crystal  space group  system  method  remark  result
Ba3GeN  Pm-3m  -  PET-OMAD-S (machine-learned potential)  -  longitudinal speed of sound in a polycrystal 3.287 km/s; transverse speed of sound in a polycrystal 1.792 km/s; elastic Debye temperature 188.0 K
ZnAl2Se4  I-42m  +2% biaxial strain in the (110) plane  PBEsol  -  lowest optical phonon at the zone centre (negative if imaginary) 85.02 cm⁻¹
Ta5Rh  P4/mmm  +2% equibiaxial strain in (001)  HSE06  -  density of states within about 0.2 eV of the Fermi level 0.653 states/eV per atom; energy relative to the unstrained cell 13.71 meV/atom; mean in-plane stress, positive in tension 6.521 GPa
Sc2AlN3  Immm  uniaxially strained by +2.4% along [010]  r2SCAN  -  energy relative to the unstrained cell 5.111 meV/atom; uniaxial stress, positive in tension 6.488 GPa
MgAg2SiTe4  I-4  -  HISS  -  calculated smallest direct gap 2.238 eV; hole mass (harmonic mean over directions) 0.433 m_e; shear modulus (Hill average) 15.43 GPa; Young's modulus (Hill average) 41.35 GPa; elastic constant C11 56.60 GPa; elastic constant C12 34.71 GPa
epsilon-titanium(II) oxide  -  +4.5% equibiaxial strain in (0001), other strain components zero  HSE06  -  density of states within about 0.2 eV of the Fermi level 0.086 states/eV per atom; energy relative to the unstrained cell 67.59 meV/atom; mean in-plane stress, positive in tension 21.42 GPa
PbSi3C3Sn  Pm  -1% equibiaxial strain in (001)  r2SCAN  -  lattice constant a 6.106 Å; lattice constant b 3.190 Å; lattice constant c 6.482 Å; density 5.868 g/cm³; mean distance to the nearest neighbour 1.981 Å; shortest distance from Sn to its first shell of neighbours 2.233 Å
AuAg4  I4/m  at 10 GPa  r2SCAN  -  lattice constant a 6.325 Å; lattice constant c 4.028 Å; density 12.95 g/cm³; mean distance to the nearest neighbour 2.824 Å; shortest distance from Ag to its first shell of neighbours 2.823 Å; longest distance from Ag to its first shell of neighbours 2.841 Å
TaRe3S4Se4  P3m1  -  rVV10  -  lowest optical phonon at the zone centre (negative if imaginary) 15.67 cm⁻¹
BaCdAl  I4/mmm  -  PBEsol  -  elastic constant C33 30.76 GPa; elastic constant C44 14.88 GPa; Poisson's ratio (Hill average) 0.224; longitudinal speed of sound in a polycrystal 3.028 km/s; transverse speed of sound in a polycrystal 1.806 km/s; elastic Debye temperature 192.5 K
CuAgMnSiTe4  I-4  -  PET-OMat-S (machine-learned potential)  -  formation energy -0.09 eV/atom
TiAuIn  F-43m  -  PBEsol  -  formation energy -0.32 eV/atom
MgBi4O8  P-1  -  r2SCAN  without LO-TO splitting  highest zone-center phonon frequency 557 cm-1
PbB2SeS3  C2  -  r2SCAN  -  hole mass (harmonic mean over directions) 0.507 m_e; highest zone-centre vibration of the computed cell 764.8 cm⁻¹; energy of mixing from PbB2Se4 and PbB2S4 in the I422 structure 3.730 meV/atom
D019 WCo3  P63/mmc  -3% uniaxial strain along [0001]  PET-OMat-S (machine-learned potential)  without LO-TO splitting  highest zone-center phonon frequency 335 cm-1
NiPt2Au9  C2/m  +1.5% biaxial strain in the (001) plane  r2SCAN  -  lowest optical phonon at the zone centre (negative if imaginary) 43.09 cm⁻¹
Ag2AuTlTiO4  P-42m  -  mBEEF  -  volume 20.5 Å³/atom
CaAuAg  Imm2  -  LDA  -  density of states within about 0.2 eV of the Fermi level 0.338 states/eV per atom
LaAuZn2Ga  I-4m2  -  r2SCAN  -  formation energy -0.54 eV/atom
V5Si  Cmmm  pressure: 1.5 GPa  r2SCAN  -  density of states within about 0.2 eV of the Fermi level 0.837 states/eV per atom
ScSeF  C2/m  +0.75% equibiaxial strain in (001)  rVV10  -  lowest optical phonon at the zone centre (negative if imaginary) 85.08 cm⁻¹
Rb4SSe  P4/mmm  -0.5% equibiaxial strain in (001)  PET-MAD-S 1.6+D3(BJ) (machine-learned potential)  -  energy relative to the unstrained cell 0.197 meV/atom; mean in-plane stress, positive in tension -0.163 GPa
CsScO2  P63/mmc  on the lattice of CsLuO2  RS-DDH  -  calculated band gap 4.28 eV
Sn3Pb2Si3  Amm2  pressure: 1 GPa  PBEsol  without LO-TO splitting  highest zone-center phonon frequency 395 cm-1